{"formula": "Ga6P3As2Sb", "sg": "Pmm2", "case": "neutral Ga vacancy (site 1 of 6), 24-atom cell", "xc": "LAK", "remark": "doubtful: the moment doesn't fit the electron count, so bands are partly filled on this k-mesh", "net spin magnetization integrated over the cell [μ_B]": 1.469, "largest single-site spin moment (m_max) [μ_B]": 0.151}
{"formula": "zirconium rhenium sulfide (ZrReS4)", "sg": "C2/m", "xc": "rVV10", "lowest zone-centre optic mode frequency (negative when imaginary) [cm^-1]": -47.19}